CaNbSi2O7 (C2), neutral O vacancy (site 1 of 4), 33-atom simulation cell, with respect to the elemental phases; HSE06 hybrid DFT (remark: doubtful: it includes the strain energy of another functional's geometry); ΔEf 5.93 eV
V2Pd9Bi (P4/mmm), neutral Pd vacancy (site 3 of 4), 24-atom simulation cell, with respect to the elemental phases; r2SCAN meta-GGA (remark: doubtful: it includes the strain energy of another functional's geometry); ΔEf 1.43 eV
Ca2Pd4InSb3 (P-4m2), neutral antisite Sb on the Ca sublattice, 30-atom simulation cell, with respect to the elemental phases; DFT (PBEsol); ΔEf 2.59 eV
Ga4Al2PAs5 (P1), neutral antisite P on the Al sublattice (site 1 of 2), 24-atom simulation cell, with respect to the elemental phases; PBEsol+D3(BJ) (remark: doubtful: it includes the strain energy of another functional's geometry); ΔEf 2.53 eV
Mg2Al2S2Se3, neutral Se vacancy (3-fold site) in a sheet, 36-atom simulation cell, with respect to the elemental phases; TPSS (remark: doubtful: it includes the strain energy of another functional's geometry); ΔEf 3.98 eV
Cd2Zn2S3Se (Fmm2), neutral interstitial S, 32-atom simulation cell, with respect to the elemental phases; HSE06 hybrid DFT; ΔEf 1.58 eV
Mg3Y3Rh2Zn (P31m), neutral Mg vacancy, 27-atom cell, from the pure elements; MACE-MPA-0 (machine-learned potential); ΔEf 0.61 eV
In4Al4As3Sb5 (Cm), neutral Cu interstitial, 32-atom cell, from the pure elements; r2SCAN+SOC (remark: doubtful: it includes the strain energy of another functional's geometry); ΔEf 1.72 eV
K2ThSnSe4 (P2/m), neutral Th vacancy, 32-atom cell, from the pure elements; r2SCAN meta-GGA; ΔEf 7.02 eV
BaSrHgSn (F-43m), neutral Hg vacancy, 32-atom simulation cell, with respect to the elemental phases; PET-OMat-S (machine-learned potential); ΔEf 0.79 eV
Ga7AlAs2Sb6 (Pm), neutral Sb vacancy (site 2 of 6), 32-atom cell, from the pure elements; DFT (PBEsol); ΔEf 2.43 eV
Zn6S5Se (C222), neutral O at an interstitial site, 24-atom simulation cell, with respect to the elemental phases; r2SCAN meta-GGA; ΔEf 0.32 eV
Pd5CuGa6 (C2/m), neutral Ga vacancy (8-fold site), 36-atom cell, from the pure elements; r2SCAN meta-GGA; ΔEf 0.01 eV
Mg5Rh4In (P4/mmm), neutral Mg interstitial, 40-atom cell, from the pure elements; r2SCAN meta-GGA; ΔEf 2.99 eV
SnGeTe2 (Fdd2), neutral antisite Sn on the Ge sublattice, 32-atom simulation cell, with respect to the elemental phases; HSE06 hybrid DFT (remark: doubtful: it includes the strain energy of another functional's geometry); ΔEf -0.45 eV
InAl5As6 (C2), neutral In vacancy, 48-atom cell, from the pure elements; r2SCAN meta-GGA; ΔEf 4.02 eV